Computed values

[r²SCAN+U+rVV10] Sn₃VBr₈ (#166): nearest neighbours (V–Br) = 2.69 Å, nearest neighbours (Sn–Br) = 2.96 Å
[r²SCAN+rVV10] Ag2HfTe3 (P21/m): hole mass (along b) = 0.24 m_e, hole mass (at 3° from [101]) = 3.4 m_e, hole mass (at 16° from [10−1]) = 26 m_e
[r2SCAN meta-GGA] Hf₄AgIn (#65): interband ε2 (3 eV) = 18, interband ε2 (5 eV) = 9.4
[r²SCAN+rVV10] Rb₃Pr₃P₄S₁₆ (#2): elastic constant (C24) = 4.9 GPa, elastic constant (C25) = -1.0 GPa, elastic constant (C26) = 0.6 GPa, elastic constant (C34) = 4.7 GPa, elastic constant (C35) = 2.4 GPa, elastic constant (C36) = 0.3 GPa
[r2SCAN meta-GGA] Cr₃RuRh₄ (#139): plasma frequency = 4.61 eV, rms Fermi velocity = 3.82 ×10⁵ m/s, resistivity times mean free path = 9.58 ×10⁻¹⁶ Ω m², lowest plasma frequency = 3.57 eV, highest plasma frequency = 5.04 eV, resistivity times mean free path along best axis = 7.88 ×10⁻¹⁶ Ω m²
[r²SCAN+rVV10] SrInPuCl₆ (#163): energy above hull = 87 meV/atom, cohesive energy = 4.03 eV/atom, density = 3.69 g/cm³, formation energy with spin-orbit coupling = -2.221 eV/atom
[r2SCAN meta-GGA] SrZnOTe (#62): field gradient Vzz (Sr) = -8.45 ×10²¹ V/m², field gradient's asymmetry (Sr) = 0.78, quadrupole coupling size (Sr) = 62.3 MHz, highest NQR line (Sr) = 9.87 MHz, field gradient Vzz (Zn) = -7.90 ×10²¹ V/m², field gradient's asymmetry (Zn) = 0.15
[r²SCAN+U] Pb2CoPuO6 (C2/m): volume = 14.0 Å³/atom
[r2SCAN meta-GGA] NdRe₂ (#194): nearest neighbours (Re–Re) = 2.70 Å, nearest neighbours (Nd–Re) = 3.19 Å
[HSE06 hybrid DFT] PbIn2UCl8 (P2/m): theoretical band gap = 2.34 eV
[r²SCAN+rVV10] TiSnSe₃ (#62): distance to the next valence band = 0.07 eV
[r²SCAN+U] Cs₂HgNpBr₆ (#59): energy above hull = 96 meV/atom, density = 4.03 g/cm³